Simulation summary

formula  space group  functional  remark  mixing enthalpy with respect to P3m1 B2NP and P3m1 B2NAs [meV/atom]
B6N3AsP2  P31m, no. 157  DFT-HSE06  doubtful: it includes the strain energy of another functional's geometry  -0.827